DFT results

r²SCAN run on C2 Cr3 (Pnma) finished: √⟨u²⟩ per Cartesian component for Cr at 0 K = 0.036 Å, √⟨u²⟩ per Cartesian component for C at 0 K = 0.054 Å
r2SCAN+rVV10 run on Ba2 Ca1 P2 (P21/c) finished: √⟨u²⟩ per Cartesian component for Ba at 0 K = 0.044 Å, √⟨u²⟩ per Cartesian component for Ca at 0 K = 0.052 Å, √⟨u²⟩ per Cartesian component for P at 0 K = 0.059 Å
r²SCAN run on La2Ni2In (P4/mbm) finished: √⟨u²⟩ per Cartesian component for La at 0 K = 0.039 Å, √⟨u²⟩ per Cartesian component for Ni at 0 K = 0.059 Å, √⟨u²⟩ per Cartesian component for In at 0 K = 0.044 Å
r²SCAN run on Zr2Cu (I4/mmm) finished: √⟨u²⟩ per Cartesian component for Zr at 0 K = 0.038 Å, √⟨u²⟩ per Cartesian component for Cu at 0 K = 0.055 Å
r²SCAN run on Au2 K1 O4 (I41/a) finished: √⟨u²⟩ per Cartesian component for K at 0 K = 0.060 Å, √⟨u²⟩ per Cartesian component for Au at 0 K = 0.030 Å, √⟨u²⟩ per Cartesian component for O at 0 K = 0.058 Å
r²SCAN run on O6 Ru1 Sr3 (R-3) finished: √⟨u²⟩ per Cartesian component for Sr at 0 K = 0.040 Å, √⟨u²⟩ per Cartesian component for Ru at 0 K = 0.032 Å, √⟨u²⟩ per Cartesian component for O at 0 K = 0.059 Å
r²SCAN run on L12 Fe3Ga finished: √⟨u²⟩ per Cartesian component for Fe at 0 K = 0.040 Å, √⟨u²⟩ per Cartesian component for Ga at 0 K = 0.038 Å
r2SCAN+rVV10 run on As1 Ca2 I1 (R-3m) finished: √⟨u²⟩ per Cartesian component for Ca at 0 K = 0.054 Å, √⟨u²⟩ per Cartesian component for As at 0 K = 0.044 Å, √⟨u²⟩ per Cartesian component for I at 0 K = 0.046 Å
r²SCAN run on Ba1 Cd1 F1 P1 (P4/nmm) finished: √⟨u²⟩ per Cartesian component for Ba at 0 K = 0.039 Å, √⟨u²⟩ per Cartesian component for Cd at 0 K = 0.043 Å, √⟨u²⟩ per Cartesian component for P at 0 K = 0.053 Å, √⟨u²⟩ per Cartesian component for F at 0 K = 0.066 Å
r²SCAN run on Ge2 Pr1 Rh2 (I4/mmm) finished: √⟨u²⟩ per Cartesian component for Pr at 0 K = 0.035 Å, √⟨u²⟩ per Cartesian component for Rh at 0 K = 0.034 Å, √⟨u²⟩ per Cartesian component for Ge at 0 K = 0.038 Å
r2SCAN+rVV10 run on RbPbI3 (Pnma) finished: √⟨u²⟩ per Cartesian component for Rb at 0 K = 0.062 Å, √⟨u²⟩ per Cartesian component for Pb at 0 K = 0.042 Å, √⟨u²⟩ per Cartesian component for I at 0 K = 0.051 Å
r²SCAN run on Na2C2O4 (P21/c) finished: √⟨u²⟩ per Cartesian component for Na at 0 K = 0.067 Å, √⟨u²⟩ per Cartesian component for C at 0 K = 0.056 Å, √⟨u²⟩ per Cartesian component for O at 0 K = 0.068 Å
r²SCAN run on CeOsSi (P4/nmm) finished: √⟨u²⟩ per Cartesian component for Ce at 0 K = 0.035 Å, √⟨u²⟩ per Cartesian component for Os at 0 K = 0.029 Å, √⟨u²⟩ per Cartesian component for Si at 0 K = 0.046 Å
r2SCAN+rVV10 run on Mg1 Se1 Te1 Zn1 (R3m) finished: √⟨u²⟩ per Cartesian component for Mg at 0 K = 0.061 Å, √⟨u²⟩ per Cartesian component for Zn at 0 K = 0.050 Å, √⟨u²⟩ per Cartesian component for Te at 0 K = 0.040 Å, √⟨u²⟩ per Cartesian component for Se at 0 K = 0.046 Å
r²SCAN run on Au1 Cs3 Ge4 (Pmmn) finished: √⟨u²⟩ per Cartesian component for Cs at 0 K = 0.055 Å, √⟨u²⟩ per Cartesian component for Au at 0 K = 0.041 Å, √⟨u²⟩ per Cartesian component for Ge at 0 K = 0.051 Å
r²SCAN run on InAsO3 (R3m) finished: √⟨u²⟩ per Cartesian component for In at 0 K = 0.036 Å, √⟨u²⟩ per Cartesian component for As at 0 K = 0.042 Å, √⟨u²⟩ per Cartesian component for O at 0 K = 0.062 Å
r²SCAN run on η-TiNi3 (P63/mmc) finished: √⟨u²⟩ per Cartesian component for Ti at 0 K = 0.041 Å, √⟨u²⟩ per Cartesian component for Ni at 0 K = 0.039 Å
r²SCAN run on Al2 Ba3 N4 (C2/c) finished: √⟨u²⟩ per Cartesian component for Ba at 0 K = 0.041 Å, √⟨u²⟩ per Cartesian component for Al at 0 K = 0.045 Å, √⟨u²⟩ per Cartesian component for N at 0 K = 0.060 Å
r2SCAN+rVV10 run on K2 Te2 Zn1 (Ibam) finished: √⟨u²⟩ per Cartesian component for K at 0 K = 0.068 Å, √⟨u²⟩ per Cartesian component for Zn at 0 K = 0.051 Å, √⟨u²⟩ per Cartesian component for Te at 0 K = 0.045 Å
r²SCAN run on Co1 Ga1 Zr1 (P-62m) finished: √⟨u²⟩ per Cartesian component for Zr at 0 K = 0.036 Å, √⟨u²⟩ per Cartesian component for Co at 0 K = 0.041 Å, √⟨u²⟩ per Cartesian component for Ga at 0 K = 0.040 Å
r²SCAN run on Ca1 Ge1 Ir1 O6 (P-31c) finished: √⟨u²⟩ per Cartesian component for Ca at 0 K = 0.048 Å, √⟨u²⟩ per Cartesian component for Ge at 0 K = 0.035 Å, √⟨u²⟩ per Cartesian component for Ir at 0 K = 0.027 Å, √⟨u²⟩ per Cartesian component for O at 0 K = 0.054 Å
r2SCAN+rVV10 run on MgSb (Pbca) finished: √⟨u²⟩ per Cartesian component for Mg at 0 K = 0.065 Å, √⟨u²⟩ per Cartesian component for Sb at 0 K = 0.043 Å
r²SCAN run on monoclinic Gd2MoO6 finished: √⟨u²⟩ per Cartesian component for Gd at 0 K = 0.031 Å, √⟨u²⟩ per Cartesian component for Mo at 0 K = 0.033 Å, √⟨u²⟩ per Cartesian component for O at 0 K = 0.057 Å
r2SCAN+rVV10 run on Ag1 Bi2 F12 (P-1) finished: √⟨u²⟩ per Cartesian component for Ag at 0 K = 0.042 Å, √⟨u²⟩ per Cartesian component for Bi at 0 K = 0.036 Å, √⟨u²⟩ per Cartesian component for F at 0 K = 0.072 Å
r2SCAN+rVV10 run on C9H7NO4Zn (C2/c) finished: √⟨u²⟩ per Cartesian component for N at 0 K = 0.054 Å, √⟨u²⟩ per Cartesian component for H at 0 K = 0.147 Å, √⟨u²⟩ per Cartesian component for Zn at 0 K = 0.046 Å, √⟨u²⟩ per Cartesian component for C at 0 K = 0.059 Å, √⟨u²⟩ per Cartesian component for O at 0 K = 0.064 Å
r2SCAN+rVV10 run on Sc2 Se2 Te1 (Immm) finished: √⟨u²⟩ per Cartesian component for Sc at 0 K = 0.049 Å, √⟨u²⟩ per Cartesian component for Te at 0 K = 0.045 Å, √⟨u²⟩ per Cartesian component for Se at 0 K = 0.042 Å
r²SCAN run on Cu1 Sc1 Se3 Sr1 (Cmcm) finished: √⟨u²⟩ per Cartesian component for Sr at 0 K = 0.047 Å, √⟨u²⟩ per Cartesian component for Cu at 0 K = 0.051 Å, √⟨u²⟩ per Cartesian component for Sc at 0 K = 0.049 Å, √⟨u²⟩ per Cartesian component for Se at 0 K = 0.042 Å
r²SCAN run on Cr2 Mn1 S1 Se3 (Cm) finished: √⟨u²⟩ per Cartesian component for Mn at 0 K = 0.050 Å, √⟨u²⟩ per Cartesian component for Cr at 0 K = 0.042 Å, √⟨u²⟩ per Cartesian component for Se at 0 K = 0.040 Å, √⟨u²⟩ per Cartesian component for S at 0 K = 0.049 Å
r²SCAN run on FeSi2 (P4/mmm) finished: √⟨u²⟩ per Cartesian component for Fe at 0 K = 0.037 Å, √⟨u²⟩ per Cartesian component for Si at 0 K = 0.045 Å
r2SCAN+rVV10 run on Sb4 Te3 (R-3m) finished: √⟨u²⟩ per Cartesian component for Sb at 0 K = 0.044 Å, √⟨u²⟩ per Cartesian component for Te at 0 K = 0.042 Å
r²SCAN run on double perovskite NaLa2IrO6 finished: √⟨u²⟩ per Cartesian component for Na at 0 K = 0.056 Å, √⟨u²⟩ per Cartesian component for La at 0 K = 0.035 Å, √⟨u²⟩ per Cartesian component for Ir at 0 K = 0.027 Å, √⟨u²⟩ per Cartesian component for O at 0 K = 0.059 Å
r2SCAN+U run on Ba1 Fe1 O6 Te1 (P312) (remark: Force constants that were fitted to randomly displaced supercells do give a clearly imaginary mode, which these waves may have missed) finished: √⟨u²⟩ per Cartesian component for Ba at 0 K = 0.039 Å, √⟨u²⟩ per Cartesian component for Fe at 0 K = 0.039 Å, √⟨u²⟩ per Cartesian component for Te at 0 K = 0.032 Å, √⟨u²⟩ per Cartesian component for O at 0 K = 0.059 Å